Simulation summary

## monoclinic HfO2 [P21/c], Si on Hf's site next to interstitial N, charge +2, spin 1/2, about C1 symmetry, nucleus: O with 3 Hf at 2.05 to 2.13 Å, 2.51 Å from the atom with the most spin
PBEsol on HSE06 geometries results
¹⁷O isotropic hyperfine coupling constant: -4.89 MHz
uniaxial hyperfine constant b of the oxygen-17 nucleus (A∥ = a + 2b): -2.25 MHz
atomic spin population (Voronoi partitioning): 0.015 electrons

## ordered Hf0.5Zr0.5O2 [No. 7], missing oxygen atom neighboring a lanthanum-on-hafnium substitution, polar orthorhombic phase, Hf and Zr in alternate (001) planes, charge 0, spin 1/2, on the O site with 2 Hf and 1 Zr at a mean 2.11 Å, about C1 symmetry, nucleus: O with 1 Hf at 2.10 Å, 2 Zr at 2.13 to 2.26 Å and 1 La at 2.49 Å, 5.95 Å from the atom with the most spin
DFT-HSE06 results
¹⁷O isotropic hyperfine coupling constant: -8.35 MHz
uniaxial hyperfine constant b of the oxygen-17 nucleus (A∥ = a + 2b): -1.17 MHz
atomic spin population (Voronoi partitioning): 0.009 electrons
PAW-sphere s spin population of the atom: 0.001 electrons
site-projected net spin of p character (PAW sphere): 0.005 electrons

## m-ZrO2, missing oxygen atom neighboring a calcium-on-zirconium substitution, charge -1, spin 1/2, on the O site with 3 Zr at a mean 2.09 Å, about C1 symmetry, nucleus: O with 3 Zr at 2.09 to 2.26 Å and 1 Ca at 2.34 Å, 4.54 Å from the atom with the most spin
r²SCAN on HSE06 geometries results
remark: in a test radical the isotropic part was over 25% off the all-electron value
¹⁷O isotropic hyperfine coupling constant: -6.29 MHz
uniaxial hyperfine constant b of the oxygen-17 nucleus (A∥ = a + 2b): -3.10 MHz

## theta-Al2O3, silicon-on-aluminum substitution neighboring a magnesium-on-aluminum substitution, charge +1, spin 1/2, on the Al site with 4 O at a mean 1.77 Å and the Al site with 6 O at a mean 1.93 Å, about C1 symmetry, nucleus: O with 3 Al at 1.76 to 1.89 Å, 2.96 Å from the atom with the most spin
PBEsol on HSE06 geometries results
remark: HSE06, which gave the structure, may spread the hole too far
¹⁷O isotropic hyperfine coupling constant: -4.53 MHz
uniaxial hyperfine constant b of the oxygen-17 nucleus (A∥ = a + 2b): -8.77 MHz
¹⁷O quadrupolar coupling constant CQ: 1.85 MHz
atomic spin population (Voronoi partitioning): 0.055 electrons

## beta-Ga2O3 [No. 12], magnesium-on-gallium substitution neighboring a fluorine-on-oxygen substitution, charge +1, spin 1/2, on the O site with 3 Ga at a mean 1.91 Å and the Ga site with 6 O at a mean 2.00 Å, about C1 symmetry, nucleus: O with 2 Ga at 1.82 Å and 1 Mg at 1.96 Å, 2.84 Å from the atom with the most spin
DD-PBE0 on HSE06 geometries results
¹⁷O isotropic hyperfine coupling constant: -6.05 MHz
uniaxial hyperfine constant b of the oxygen-17 nucleus (A∥ = a + 2b): -5.26 MHz
¹⁷O quadrupolar coupling constant CQ: 5.57 MHz
atomic spin population (Voronoi partitioning): 0.028 electrons

## MgO [Fm-3m], Ga on Mg's site next to Li on Mg's site, charge -1, spin 1/2, about C2v symmetry, nucleus: O with 5 Mg at 2.02 to 2.10 Å, 2.34 Å from the atom with the most spin, mean of 2 alike
DD-PBE0 on HSE06 geometries results
remark: this charge is never the stable one
¹⁷O isotropic hyperfine coupling constant: -130 MHz
uniaxial hyperfine constant b of the oxygen-17 nucleus (A∥ = a + 2b): -11.9 MHz
¹⁷O quadrupolar coupling constant CQ: -0.13 MHz
atomic spin population (Voronoi partitioning): 0.086 electrons

## alpha-quartz GeO2, aluminum-on-germanium substitution, charge 0, spin 1/2, about C1 symmetry, nucleus: O with 1 Ge at 1.82 Å and 1 Al at 1.87 Å, with the most spin
r²SCAN on HSE06 geometries results
remark: HSE06, which gave the structure, may spread the hole too far; in a test radical the isotropic part was over 25% off the all-electron value
¹⁷O isotropic hyperfine coupling constant: -79.1 MHz
uniaxial hyperfine constant b of the oxygen-17 nucleus (A∥ = a + 2b): -103 MHz

## cubic Y2O3 [Ia-3], Zr on Y's site, charge 0, spin 1/2, on the Y site with 6 O at a mean 2.28 Å, about C3 symmetry, nucleus: O with 1 Zr at 2.17 Å and 3 Y at 2.26 to 2.32 Å, 2.17 Å from the atom with the most spin, mean of 3 alike
PBEsol on HSE06 geometries results
¹⁷O isotropic hyperfine coupling constant: -6.87 MHz
uniaxial hyperfine constant b of the oxygen-17 nucleus (A∥ = a + 2b): -2.99 MHz
¹⁷O quadrupolar coupling constant CQ: -0.81 MHz
atomic spin population (Voronoi partitioning): 0.052 electrons